DFT results

RhPb (space group P6/mmm, hexagonal)
functional: DFT-r2SCAN
permittivity at 633 nm (ε1): -4.0
permittivity at 633 nm (ε2): 21

cubic perovskite KMnCl₃
functional: DFT-HSE06
sizes of the largest moments within atomic spheres (Mn): 4.45 μB
expt.: KMnCl3 (α, Pnma): ordered moment = 4.6 μB (for Mn)

Y₄NbN₅ (space group I4, tetragonal)
functional: DFT-r2SCAN
interband ε2 (0.5 eV): 42
interband ε2 (0.75 eV): 11
interband ε2 (1 eV): 5.7
interband ε2 (1.25 eV): 3.0
interband ε2 (1.5 eV): 2.3
interband ε2 (2 eV): 2.1

Ti5In4Ga (space group P4/mmm)
functional: DFT-r2SCAN
remark: metallic, and in good metals electrons carry most of the heat
bulk over shear modulus: 1.64
longitudinal sound speed: 5.14 km/s
transverse sound speed: 2.98 km/s
mean sound speed: 3.31 km/s
Debye temperature: 373 K
minimum lattice thermal conductivity: 0.89 W/(m K)